Ti3Os (Immm) / HSE06 / density of states within about 0.2 eV of the Fermi level: 0.759 states/eV per atom / mean Fermi velocity: 3.116 10⁵ m/s
beta-PdCu, at 12 GPa / HSE06 / density of states within about 0.2 eV of the Fermi level: 0.224 states/eV per atom / mean Fermi velocity: 8.654 10⁵ m/s
HfIr (Pmma, No. 51) / AM05 / density of states within about 0.2 eV of the Fermi level: 0.613 states/eV per atom / mean Fermi velocity: 5.830 10⁵ m/s
W5Au (Cmmm, No. 65) / PBEsol / density of states within about 0.2 eV of the Fermi level: 0.566 states/eV per atom
Ca6Al2C (C2/m, No. 12) / HSE12s / density of states within about 0.2 eV of the Fermi level: 0.926 states/eV per atom
IrPdCuGa (F-43m, No. 216) / PBEsol / density of states within about 0.2 eV of the Fermi level: 0.360 states/eV per atom / mean Fermi velocity: 5.519 10⁵ m/s / shear modulus (Hill average): 71.69 GPa / Young's modulus (Hill average): 194.0 GPa / elastic constant C11: 267.8 GPa / elastic constant C12: 196.1 GPa
W2IrRu (P4/mmm, No. 123) / optB88-vdW / density of states within about 0.2 eV of the Fermi level: 0.782 states/eV per atom / mean Fermi velocity: 5.525 10⁵ m/s
Mo2SnC (P-6m2, No. 187) / BLYP / density of states within about 0.2 eV of the Fermi level: 0.803 states/eV per atom / mean Fermi velocity: 3.903 10⁵ m/s
YCoBN (P4/nmm, No. 129) / vdW-DF-cx / density of states within about 0.2 eV of the Fermi level: 0.269 states/eV per atom
PdAuIn2 (P4/mmm, No. 123), at 15 GPa / r2SCAN / density of states within about 0.2 eV of the Fermi level: 0.235 states/eV per atom / mean Fermi velocity: 11.80 10⁵ m/s
RhCu5 (Cmmm, No. 65), +5.4% shear strain between [100] and [001] / LDA / density of states within about 0.2 eV of the Fermi level: 0.470 states/eV per atom
CdAlB4 (P6/mmm, No. 191) / LDA / density of states within about 0.2 eV of the Fermi level: 0.165 states/eV per atom
Ni7Ge (Fm-3m, No. 225) / optB88-vdW / density of states within about 0.2 eV of the Fermi level: 1.319 states/eV per atom / spin polarisation near the Fermi level: -61.33 % / largest spin moment on one atom: 0.502 μB
Mg2NbAg3 (P4/mmm, No. 123), on the lattice of Mg2NbPd3 / PBEsol / density of states within about 0.2 eV of the Fermi level: 0.430 states/eV per atom / Drude plasma energy (mean over directions): 6.373 eV / Drude plasma energy (in the basal plane): 7.242 eV / Drude plasma energy (along c): 4.115 eV / resistivity times mean free path, ρλ (mean over directions): 9.832 10⁻¹⁶ Ω m² / resistivity times mean free path, ρλ (in the basal plane): 7.741 10⁻¹⁶ Ω m²
Zr2S (P6_3/mmc, No. 194), +1.5% uniaxial strain along [0001], other dimensions held / HSE06 / density of states within about 0.2 eV of the Fermi level: 0.337 states/eV per atom / energy relative to the unstrained cell: 3.891 meV/atom / uniaxial stress, positive in tension: 4.096 GPa
SrScAu2Ga2 (P-3m1, No. 164) / r2SCAN / density of states within about 0.2 eV of the Fermi level: 0.431 states/eV per atom
cobalt(II) telluride (P6_3/mmc, No. 194), on the lattice of CrTe / r2SCAN / density of states within about 0.2 eV of the Fermi level: 0.892 states/eV per atom / mean Fermi velocity: 3.574 10⁵ m/s / spin polarisation near the Fermi level: -17.65 % / largest spin moment on one atom: 2.107 μB
BaSrZn2SiGe (P3m1, No. 156) / vdW-DF2 / density of states within about 0.2 eV of the Fermi level: 0.220 states/eV per atom
T′-phase lanthanum cuprate, +2% biaxial strain in the (001) plane / vdW-DF3-opt1 / density of states within about 0.2 eV of the Fermi level: 0.195 states/eV per atom / energy relative to the unstrained cell: 10.66 meV/atom / mean in-plane stress, positive in tension: 6.165 GPa
Cu2Al (I4/mmm), on the lattice of Au2Al / r2SCAN / density of states within about 0.2 eV of the Fermi level: 0.298 states/eV per atom / mean Fermi velocity: 10.08 10⁵ m/s
Hf3S3Se2Te (P3m1, No. 156) / MS0 / density of states within about 0.2 eV of the Fermi level: 0.178 states/eV per atom
Ti2TaNb3 (P3m1) / HSE06 / density of states within about 0.2 eV of the Fermi level: 1.092 states/eV per atom
BaMgCu (P-6m2, No. 187) / r2SCAN / density of states within about 0.2 eV of the Fermi level: 0.668 states/eV per atom / mean Fermi velocity: 4.956 10⁵ m/s / Drude plasma energy (mean over directions): 4.197 eV / Drude plasma energy (in the basal plane): 4.532 eV / Drude plasma energy (along c): 3.428 eV / resistivity times mean free path, ρλ (mean over directions): 18.10 10⁻¹⁶ Ω m²
ScNi4Cu (F-43m), at 4 GPa / WC / density of states within about 0.2 eV of the Fermi level: 1.024 states/eV per atom
Mo4WRu (P4/mmm, No. 123), on the lattice of Ta4WRu / HSE12s / density of states within about 0.2 eV of the Fermi level: 0.717 states/eV per atom
Sc2NiAs (Amm2, No. 38), -3% biaxial strain in the (001) plane, other dimensions held / r²SCAN+rVV10 / density of states within about 0.2 eV of the Fermi level: 0.519 states/eV per atom / mean Fermi velocity: 3.147 10⁵ m/s
HfZrIn (I4mm, No. 107) / PBEsol / density of states within about 0.2 eV of the Fermi level: 0.957 states/eV per atom / mean Fermi velocity: 3.765 10⁵ m/s / shear modulus (Hill average): 43.18 GPa / Young's modulus (Hill average): 113.5 GPa / elastic constant C11: 200.7 GPa / elastic constant C12: 30.12 GPa
Li2CdF6 (Fm-3m) / LDA (remark: doubtful: a missing or small moment may come from starting with too little spin, or none) / density of states within about 0.2 eV of the Fermi level: 0.670 states/eV per atom
ZrNi2Si2 (I4/mmm, No. 139), -2.25% biaxial strain in the (110) plane / optB86b-vdW / density of states within about 0.2 eV of the Fermi level: 0.560 states/eV per atom / energy relative to the unstrained cell: 14.26 meV/atom / mean in-plane stress, positive in tension: -7.375 GPa
RhIrCu6 (P4/mmm) / WC (remark: doubtful) / density of states within about 0.2 eV of the Fermi level: 0.785 states/eV per atom
ZrNbGaC (P-6m2, No. 187) / HSE06 / density of states within about 0.2 eV of the Fermi level: 0.268 states/eV per atom
Au3Rh (Pm-3m, No. 221) / LDA (VWN) (remark: doubtful) / density of states within about 0.2 eV of the Fermi level: 0.942 states/eV per atom